Calculated properties

crystal & symmetry & case & theory & remark & change in rigid work of separation per Si atom relative to the pure crystal [eV] & theoretical cohesive strength for rigid-block separation [GPa] & relative change in cohesive strength (peak traction) vs. the pure crystal [%] \\
\hline
titanium nitride & Fm3̄m & cleavage along a (100) plane doped with Si at N sites, Si sheet, 2.79 per nm² or 1 per 4 primitive cells of the plane, charge-balanced cell, separation between atomic planes 2.12 Å apart, outermost atoms Ti and N on either side & r2SCAN & not checked against measurements & -1.37 & 26.3 & -17.8 \\